| Compound | Symmetry | Case | Functional | Result |
|---|---|---|---|---|
| Te | P3121 | -1.2% uniaxial strain along [0001] | r2SCAN-L | strain energy Es 0.470 meV atom⁻¹; σ (uniaxial, tension positive) -0.378 GPa |
| Mg14Si5O24 | Pbam | +1% biaxial strain in the (001) plane | DFT-r2SCAN | strain energy Es 2.093 meV atom⁻¹; avg. in-plane stress (+ = tension) 3.392 GPa |
| In2AlAs2Sb | P-3m1, no. 164 | -1.5% (0001) biaxial strain | MACE-MPA-0 (machine-learned potential) | strain energy Es 2.439 meV atom⁻¹; avg. in-plane stress (+ = tension) -1.112 GPa |
| Zn4S2SeTe | P3m1 | +2% uniaxial strain along [0001], other dimensions held | Stillinger-Weber (force field) | strain energy Es 3.619 meV atom⁻¹; σ (uniaxial, tension positive) 2.454 GPa |
| AgF2H | R-3m, no. 166 | -1% (0001) biaxial strain | PET-OMat-S+D3(BJ) (machine-learned potential) | strain energy Es 0.286 meV atom⁻¹; avg. in-plane stress (+ = tension) -0.315 GPa |
| Ti3MoSi4 | Pmmm, no. 47 | +1.5% (001) biaxial strain | PET-MAD-S 1.6 (machine-learned potential) | strain energy Es 3.746 meV atom⁻¹; avg. in-plane stress (+ = tension) 2.705 GPa |
| MnRh2In | P4/mmm, no. 123 | +2% biaxial strain in (001), no Poisson relaxation | SevenNet-0 (machine-learned potential) | strain energy Es 13.90 meV atom⁻¹; avg. in-plane stress (+ = tension) 6.927 GPa |
| Nb5Mo | P4/mmm | +1.8% shear strain between [001] and [110] | MACE-MPA-0 (machine-learned potential) | strain energy Es -0.060 meV atom⁻¹; shear stress -0.049 GPa |
| WTeO6 | P6/mmm | +2.4% biaxial strain in the (11-20) plane, other dimensions held | DFT-PBEsol | strain energy Es 21.26 meV atom⁻¹; avg. in-plane stress (+ = tension) 9.618 GPa |
| Co5Al4 | I4/mmm, no. 139 | -4.5% biaxial strain in (001), no Poisson relaxation | DFT-PBEsol | strain energy Es 62.59 meV atom⁻¹; avg. in-plane stress (+ = tension) -21.05 GPa |
| YScO4 | Cm, no. 8 | +1% biaxial strain in (001), no Poisson relaxation | DFT-PBEsol | strain energy Es 2.446 meV atom⁻¹; avg. in-plane stress (+ = tension) 3.813 GPa |
| α-Ti | P63/mmc | +1% biaxial strain in the (11-20) plane | GFN1-xTB (tight binding) | strain energy Es 3.821 meV atom⁻¹; avg. in-plane stress (+ = tension) 2.342 GPa |